DFT results

r2SCAN+rVV10 predicts that OH adsorbed on hydroxylated rutile SnO2(110), with 4.7 terminal OH and 4.7 bridging OH per nm² (coverage 0.78 per nm², intact) (remark: not checked against measurements; depends on the slab's thickness; at best metastable, as a reacted form is lower in r2SCAN+rVV10) has an energy of adsorption, negative when adsorption is favorable of -0.53 eV.

r2SCAN gives a defect pair of the hydrogen interstitial and an aluminum substitutional on hafnium in monoclinic HfO2 (total magnetization (μB): 1 for q = -1, 0 for q = -2, metastable minimum for q = -1) (remark: one charge is never the lowest (negative U); it has rearranged away from the named sites; one vibration describes it poorly; the host also self-traps holes; from an extrapolated curve; such barriers missed their lab check, and real ones can be far lower) a classical barrier to hole trapping by the defect in charge state -2, from configuration-coordinate curves of 0.10 eV.